Simulation summary

Calculations on CaRh3Ge2 (P6/mmm) with r2SCAN meta-GGA yield an ε′(633 nm) of -6.0 and a dielectric loss factor ε″ at 633 nm wavelength of 20. With r2SCAN+rVV10, we obtain for Ba2Pd2As (C2/m) a Ba-5d N(EF) per eV per Ba atom of 0.41, a Pd-4d N(EF) per eV per Pd atom of 0.21, an As-4s N(EF) per eV per As atom of 0.030 and an As-4p N(EF) per eV per As atom of 0.38. With r2SCAN meta-GGA, we obtain for Zr5RuCu4 (P4/mmm) an imaginary dielectric function ε2 (interband only) at 3 eV of 11 and an imaginary dielectric function ε2 (interband only) at 5 eV of 11. Calculations on La5MgCu4 (P4/mmm) with r2SCAN meta-GGA yield a rigidity modulus of 18.9 GPa, a Young's modulus of elasticity of 50.2 GPa, a Poisson ratio of 0.33, a mass per unit volume of 6.29 g/cm3, a B of 48.5 GPa and a universal elastic anisotropy (AU) of 0.30. With r2SCAN meta-GGA, we obtain for BaIrGa3 (Pm-3m) an occupation n_5p per Ba atom of 5.9, a barium 5p band centre (filled states only, Fermi level at zero) of -14.36 eV, an occupation n_5d per Ir atom of 8.1, an iridium 5d band centre (filled states only, Fermi level at zero) of -4.31 eV, an occupation n_4s per Ga atom of 1.3 and a gallium 4s band centre (filled states only, Fermi level at zero) of -7.20 eV. Calculations on K2PaSb2Se6 (C2/m) with r2SCAN+rVV10 yield an average electron effective mass of 1.10 m0. Calculations on Mn2TeSe3 (P-3m1) with r2SCAN+rVV10 yield a plasma energy ħω_p of 2.79 eV, a vF,rms of 4.31 ×10⁵ m/s, a product of electrical resistivity ρ and carrier mean free path λ of 29.8 ×10⁻¹⁶ Ω m², a lowest plasma frequency ωp of 2.45 eV, a max. plasma freq. of 2.94 eV and an electrical resistivity times electron mean free path (ρ·λ) for transport along the best axis of 26.3 ×10⁻¹⁶ Ω m². Calculations on CrNi3Ir (P21/m) with r2SCAN meta-GGA yield an abs(m_spin) on Cr (SOC) of 2.54 μB and an abs(m_spin) on Ir (SOC) of 0.55 μB.